amorphous SiO2 with 4.1 OH/nm², band of the Hf-Cl stretch of Cl bonded to Hf (mixed with the torsion of OH bonded to Si; 2 modes per cell) at the reacting site after the step O-H* + HfCl4 → O-HfCl3* + HCl, 1.5 nm² cell
functional: r2SCAN+rVV10
remark: not checked against measurements; one small patch, and a learned potential made the glass; the product may have lower forms; less sure, as it couples to atoms that were held
infrared intensity (per cell, field normal to the surface): 32 km/mol

H–Si(100)(2×1) with one Si–H bond per dimer atom, band of the bend of SiH bonded to three Si (4 modes per cell) at the reacting site after the step Si-H* + CoCp2 → Si-C5H5* + CoH(C5H5), 1.2 nm² cell
functional: r2SCAN+rVV10
remark: not checked against measurements; the product may have lower forms
infrared intensity (per cell, field normal to the surface): 0.3 km/mol

β-Si3N4(0001) with 6.0 NH2 and 6.0 NH per nm², band of the N-H stretch of weakly hydrogen-bonded NH bonded to Hf and Si (one mode per cell) at the reacting site before the step N-Hf(NH2)(NEtMe)2* + NH3 → N-Hf(NH2)2(NEtMe)* + HNEtMe (earlier: Hf(NEtMe)4 binds at N-H and loses NEtMe as HNEtMe, then NH3 replaces the grafted group's NEtMe with NH2, releasing HNEtMe), 1.5 nm² cell
functional: rev-vdW-DF2
remark: not checked against measurements
infrared intensity (per cell, field normal to the surface): 3.3 km/mol